Calculations on orthorhombic Pb3CdSe4 (Amm2) (at 3 GPa) with HSE06 (remark: doubtful) yield an extinction coefficient κ (λ = 589 nm) of 1.220.

Calculations on trigonal Ca2ZnO3 (P-3m1) with MACE-MPA-0 (machine-learned potential) yield a lowest ω_opt(Γ) (< 0 if imaginary) of 87.22 cm⁻¹.